Computed values

compound & method & height of Pd above the clean surface's top atoms [Å] & displacement of Pd from the lattice site [Å] & distance from Pd to the nearest Al [Å] & distance from Pd to the nearest Co [Å] & Bader charge of Pd [e] & largest displacement of a host atom [Å] \\
\hline
one Pd atom filling a single Co vacancy 4.1 Å beneath the Al/Co-terminated (110) facet of CoAl & rev-vdW-DF2 & -4.11 & 0.03 & 2.52 & 2.83 & -2.05 & 0.11 \\